Calculated properties

Task: estimate the rev-vdW-DF2 result for SiHOC(CF3)(CHC(CF3)(O)) adsorbed on Ir(100).
Answer: shortest bond from adsorbate O to surface Ir 2.03 Å, shortest bond from adsorbate C to surface Ir 2.13 Å, shortest bond from adsorbate Si to surface Ir 2.35 Å, longest O-C bond length within the adsorbate 1.39 Å, longest C-C bond length within the adsorbate 1.55 Å and O-Si bond length within the adsorbate 1.68 Å